Simulation summary

| Formula | System | Theory | Remark | ²H QCC (C_Q) [MHz] | EFG asymmetry parameter η |
|---|---|---|---|---|---|
| InGaZnO₄ (amorphous, quench rate = 3 K/ps) | H atom (neighbours Zn at 1.72 Å (which has 4 O), In at 1.96 Å (5 O); nearest O at 2.58 and 2.58 Å) at an O vacancy holding one H (charge +1; as H on metal; the missing O was bonded to 2 Ga and 1 Zn; nearest metals Ga at 1.8 Å, Ga at 2.0 Å, Zn at 2.7 Å, Zn at 2.9 Å and Zn at 3.2 Å) | LAK on r2SCAN geometries | such values missed their lab check, which had only other elements; a learned potential made the glass | 0.037 | 0.62 |